Crystal; Space group; expt.; Theory; Result
infinite-layer SrCuO2; P4/mmm; SrCuO2 (phase not stated): optical gap 1.8 eV; r2SCAN+rVV10; theoretical band gap 0.00 eV
tetragonal ordered Cs3Au2Br0.5Cl0.5; I4/mmm; -; PBEsol+D3(BJ); ΔE_f -0.79 eV atom⁻¹